With r2SCAN meta-GGA, we obtain for C1 N2 Ta3 in C2/m (+1% uniaxial strain parallel to [100]) a volume of 10.9 Å³ per atom.
With PBE+U, we obtain for Ag2 Mn3 Nb1 O8 in C2/m a volume of 12.9 Å³ per atom.
With PBE+U, we obtain for Bi2 Co2 Ga2 O9 in Pbam a volume of 12.7 Å³ per atom.
With DFT (PBE), we obtain for La5 Mn1 Pb3 in P63/mcm a volume of 32.4 Å³ per atom.